formula & symmetry & system & theory & remark & result \\
\hline
bare (10-10) β-Si3N4 & - & C atom (bonded to 2 O and C, and to Si of the surface) of intact adsorbed acetic acid, adsorbed at a surface density of 0.76 × 10¹⁴ per cm² & PBEsol ΔSCF on r²SCAN+rVV10 geometries & not checked against measurements; at best metastable, as a reacted form is lower; a bond of the surface opens & C 1s XPS chemical shift referenced to the C atom bonded to C and 2 O in the free AcOH molecule -2.59 eV \\
hydroxylated (-111) face of monoclinic-phase HfO2 bearing 2.3 terminal and 2.3 bridging OH groups per square nanometer & - & C atom (bonded to 2 H, N and C; one of 4 alike) of intact adsorbed SiH2(NEt2)2, adsorbed at a surface density of 0.57 × 10¹⁴ per cm² & HSE06 ΔSCF on r²SCAN+rVV10 geometries & not checked against measurements & C 1s core-level shift (CLS) vs. gas-phase BDEAS C bonded to 2 H, N and C -0.99 eV \\
non-crystalline Al2O3 carrying 7.2 OH per nm² of surface & - & C atom (bonded to 3 H and Hf) of intact adsorbed Hf(MeCp)2Me(OMe), adsorbed at a surface density of 0.45 × 10¹⁴ per cm² & HSE06 ΔSCF on r²SCAN+rVV10 geometries & not checked against measurements; one small patch, and a learned potential made the glass; the surface is metastable, as it has a lower form; a bond of the surface opens & core-level C 1s binding-energy shift (relative to C bonded to 3 H and Hf in gaseous Hf(MeCp)2Me(OMe)) -0.46 eV \\
bare, distorted (100) surface of cubic TaN & - & C atom (bonded to 3 H and C; one of 4 alike) of intact adsorbed Si(OEt)4, adsorbed at a surface density of 0.65 × 10¹⁴ per cm² & PBEsol ΔSCF on r²SCAN+rVV10 geometries & not checked against measurements; the thin slab distorts; the surface is metastable, as it has a lower form; the slab is probably too thin, so it may be 0.4 eV off; the hole is probably overscreened in this small cell & core-level C 1s binding-energy shift (relative to C bonded to 3 H and C in gaseous Si(OEt)4, after adding the adsorbate-free surface's work function) -1.14 eV \\
gaseous hexafluoroethane (C2F6) & - & C atom (bonded to 3 F and C; one of 2 alike), single molecule in vacuum & CCSD(T) with a fixed core hole on r²SCAN+rVV10 geometries & - & shift in C 1s core ionisation energy relative to carbon attached to 4 H in CH4 gas 8.99 eV \\
gaseous 1,1-dimethylhydrazine (Me2NNH2) & - & C atom (bonded to 3 H and N; one of 2 alike), single molecule in vacuum & CCSD(T) with a fixed core hole on r²SCAN+rVV10 geometries & - & shift in C 1s core ionisation energy relative to carbon attached to 4 H in CH4 gas 0.45 eV \\
bare (110)-oriented surface of rutile-structured TiO2 & - & C atom (in C3H9Si; bonded to 3 H and Si; C-Si 1.86 Å; one of 2 alike) of reacted SiMe3Cl (split into C3H9Si (on O) and Cl (on Ti)), adsorbed at a surface density of 0.87 × 10¹⁴ per cm² & HSE06 ΔSCF on r²SCAN+rVV10 geometries & not checked against measurements; other products may be lower & C 1s binding energy minus that of C bonded to 3 H and one Si in Si(CH3)3Cl gas -0.99 eV \\
a-SiO2 terminated by OSi(CH3)3 (2.1 nm⁻²) and OH (2.1 nm⁻²) & - & C atom (in C4H8O; bonded to H, O and C, and to C of the surface) of reacted butanal (turned into C5H11O (with CH3 from the slab, on Si)), adsorbed at a surface density of 0.69 × 10¹⁴ per cm² & PBEsol ΔSCF on r²SCAN+rVV10 geometries & not checked against measurements; one small patch, and a learned potential made the glass; the surface is metastable, as it has a lower form; other products may be lower & core-level C 1s binding-energy shift (relative to C bonded to H, O and C in gaseous butanal) -2.40 eV \\
bare Si(100), with buckled dimers (p(2×2)) & - & C atom (in C12H29N3Ta; bonded to 2 H, N and C; one of 4 alike) of reacted Ta(NtBu)(NEt2)3 (split into C12H29N3Ta (on Si) and C4H10N (on Si)), coverage 0.42 per nm² & HSE06 ΔSCF on r²SCAN+rVV10 geometries & not checked against measurements; other products may be lower & core-level C 1s binding-energy shift (relative to C bonded to 2 H, N and C in gaseous Ta(NtBu)(NEt2)3, a mean over 6 such atoms) 0.58 eV \\
Mo(110) (clean surface) & - & C atom (bonded to 3 H and C; one of 2 alike) of intact adsorbed SiMe3(NEt2), adsorbed at a surface density of 0.89 × 10¹⁴ per cm² & RPBE ΔSCF on r²SCAN+rVV10 geometries & not checked against measurements; the hole is probably overscreened in this small cell; a charge-transfer final state, so the main line may lie higher & core-level C 1s binding-energy shift (relative to C bonded to 3 H and C in gaseous SiMe3(NEt2), after adding the adsorbate-free surface's work function) -0.19 eV \\
bare InAs(110) & - & C atom (in C3H9Si; bonded to 3 H and Si; one of 3 alike) of the adsorbed product of the step SiMe3(NMe2) → SiMe3* + NMe2*, coverage 0.64 per nm² & PBEsol ΔSCF on r²SCAN+rVV10 geometries & not checked against measurements; the product may have lower forms & C 1s BE shift referenced to C attached to 3 H and one Si in TMSDMA vapor -0.96 eV \\
hydroxylated bixbyite In2O3(111) surface with 3.4 bridging OH groups per nm² & - & C atom (in C6H18N3Sn; bonded to 3 H and N; one of 6 alike) of the adsorbed product of the step O-H* + Sn(NMe2)4 → O-Sn(NMe2)3* + HNMe2, adsorbed at a surface density of 0.56 × 10¹⁴ per cm² & r²SCAN ΔSCF on r²SCAN+rVV10 geometries & not checked against measurements; the product may have lower forms & ΔBE(C 1s) relative to C bound to 3 H and N in TDMASn vapor -0.93 eV; initial-state contribution to the C 1s core-level shift relative to C bonded to 3 H and N in gas-phase Sn(NMe2)4 0.19 eV; final-state (screening) part of the C 1s shift relative to C bonded to 3 H and N in gaseous Sn(NMe2)4 -1.12 eV \\
Ru(0001)-(2×2) with 0.25 ML of O in hcp sites & - & C atom (bonded to 2 H, N and C; C-N 1.47 Å, C-C 1.52 Å; one of 2 alike) of intact adsorbed SiH2(NEt2)2, adsorbed at a surface density of 0.57 × 10¹⁴ per cm² & RPBE ΔSCF on r²SCAN+rVV10 geometries & not checked against measurements; partly dissociated, with a bond stretched by over 18%; at best metastable, as a reacted form is lower; a bond of the surface opens & core-level C 1s binding-energy shift (relative to C bonded to 2 H, N and C in gaseous SiH2(NEt2)2, after adding the adsorbate-free surface's work function) -0.57 eV \\
zb-ZnS(110) with one H2S per outermost Zn, 1/3 dissociated into SH + H & - & C atom (in C5H16NSi, which has no bond to the surface; bonded to 3 H and N; one of 2 alike) of reacted SiMe3(NMe2) (turned into C5H16NSi (with H from the slab, with no bond to the surface)), adsorbed at a surface density of 0.82 × 10¹⁴ per cm² & PBEsol ΔSCF on r²SCAN+rVV10 geometries & not checked against measurements; the surface is metastable, as it has a lower form; other products may be lower & C 1s BE shift referenced to C attached to 3 H and one N in TMSDMA vapor 0.43 eV \\
4H-SiC & P63mc & C on Si's site next to F on C's site, 4H polytype, charge -3, on the Si site with 4 C at 1.89 to 1.90 Å, atom: C with 3 Si at 1.76 to 1.77 Å, 2.4 Å from the defect & HSE06 ΔSCF on r²SCAN geometries & such values missed their lab check & C 1s binding energy shift with respect to the corresponding site in the pristine bulk -3.34 eV; C 1s XPS chemical shift vs. the mean of all carbon sites in the defect-free crystal -3.31 eV \\
p(2×2)-O/Ir(111) (0.25 ML, fcc hollow) & - & C atom (in C7H9Ru; bonded to H, 2 C and Ru; one of 4 alike) of the adsorbed product of the step Ru(EtCp)2 → Ru(EtCp)* + EtCp*, adsorbed at a surface density of 0.98 × 10¹⁴ per cm² & r²SCAN ΔSCF on r²SCAN+rVV10 geometries & not checked against measurements; the product may have lower forms & core-level C 1s binding-energy shift (relative to C bonded to H, 2 C and Ru in gaseous Ru(EtCp)2, the lower in binding energy of 2 such, after adding the adsorbate-free surface's work function) 0.29 eV; initial-state part of the C 1s shift (relative to C bonded to H, 2 C and Ru in gaseous Ru(EtCp)2, the lower in binding energy of 2 such, after adding the adsorbate-free surface's work function) 2.30 eV; final-state (screening) part of the C 1s shift (relative to C bonded to H, 2 C and Ru in gaseous Ru(EtCp)2, the lower in binding energy of 2 such, after adding the adsorbate-free surface's work function) -2.01 eV \\